compound, space group, functional, CBM effective mass [m_e]
BiMgSe2I, C2/m, r²SCAN+rVV10, 0.37
CeAg2NaCl8, No. 10, r²SCAN+rVV10, 6.50
Cs4CaCd3Br12, Im-3m, r²SCAN+rVV10, 0.29
MgGe3Br8, No. 166, r²SCAN+rVV10, 0.47
HfGa2MgO6, No. 146, r²SCAN, 0.39
Si2Te2I, P-1, r²SCAN+rVV10, 0.84
C17H11BrN2, No. 2, r²SCAN+rVV10, 2.90
rhombohedral YOF, No. 166, r²SCAN, 1.40
CsRbMoS4, P21/m, r²SCAN+rVV10, 2.80
tetragonal CsPb2Cl5, I4/mcm, r²SCAN+rVV10, 0.76
SnCs2SeS2, No. 12, r²SCAN+rVV10, 0.54
Mn(NH2)2F2, C2/m, r²SCAN+rVV10, 2.80